In experiments on AgAlS2 (chalcopyrite, I-42d), the refractive index is 2.3. MN15-L predicts that AgAlS2 (P3m1) has a strong-absorption onset (α = 10 μm⁻¹) of 3.504 eV, a reflectance at 589 nm of 20.86 %, an index of refraction at 589 nm of 2.681, an extinction coefficient k at 589 nm of 0.000, an index of refraction at 193 nm of 2.743 and an extinction coefficient k at 193 nm of 1.279.
PBEsol gives Bi2GeO5 (Cmc21) a strong-absorption onset (α = 10 μm⁻¹) of 3.745 eV, a reflectance at 589 nm of 18.89 %, an index of refraction at 589 nm of 2.538, an extinction coefficient k at 589 nm of 0.000, an index of refraction at 193 nm of 2.408 and an extinction coefficient k at 193 nm of 1.504.
PBEsol predicts that F7InLu2 (Cmmm) has a strong-absorption onset (α = 10 μm⁻¹) of 4.541 eV, a reflectance at 589 nm of 7.392 %, an index of refraction at 589 nm of 1.747, an extinction coefficient k at 589 nm of 0.000, an index of refraction at 193 nm of 1.398 and an extinction coefficient k at 193 nm of 0.436.
PBEsol predicts that Be2SeTe (I-42d) has a strong-absorption onset (α = 10 μm⁻¹) of 3.868 eV, a reflectance at 589 nm of 24.15 %, an index of refraction at 589 nm of 2.932, an extinction coefficient k at 589 nm of 0.000, an index of refraction at 193 nm of 2.104 and an extinction coefficient k at 193 nm of 3.038.
PBEsol predicts that Ag2AsCu4PS8 (Pm) has a strong-absorption onset (α = 10 μm⁻¹) of 1.733 eV, a reflectance at 589 nm of 32.27 %, an index of refraction at 589 nm of 3.455, an extinction coefficient k at 589 nm of 0.746, an index of refraction at 193 nm of 2.274 and an extinction coefficient k at 193 nm of 1.594.
SCAN0 predicts that AlAs6Ga6InSb2 (Pm) has a strong-absorption onset (α = 10 μm⁻¹) of 2.906 eV, a reflectance at 589 nm of 30.57 %, an index of refraction at 589 nm of 3.467, an extinction coefficient k at 589 nm of 0.140, an index of refraction at 193 nm of 1.735 and an extinction coefficient k at 193 nm of 2.841.
vdW-DF2 gives HSSeV (Pm) a strong-absorption onset (α = 10 μm⁻¹) of 1.688 eV, a reflectance at 589 nm of 52.80 %, an index of refraction at 589 nm of 5.067, an extinction coefficient k at 589 nm of 2.477, an index of refraction at 193 nm of 0.744 and an extinction coefficient k at 193 nm of 1.238.
r2SCAN predicts that AgInS3Zn (P1) has a strong-absorption onset (α = 10 μm⁻¹) of 2.888 eV, a reflectance at 589 nm of 20.93 %, an index of refraction at 589 nm of 2.664, an extinction coefficient k at 589 nm of 0.229, an index of refraction at 193 nm of 2.352 and an extinction coefficient k at 193 nm of 1.565.